First-principles data

DFT (r2SCAN) run on ScZnIn [Imm2] finished: Bader partial charge averaged over Sc sites = 1.43 e, Bader partial charge averaged over Zn sites = -0.58 e, Bader partial charge averaged over In sites = -0.85 e
DFT (r2SCAN) run on cubic SnRu₆La₁₂ [Im-3, #204] finished: real part of the relative permittivity at 633 nm = -3.2, imaginary relative permittivity (2nk) at 633 nm = 24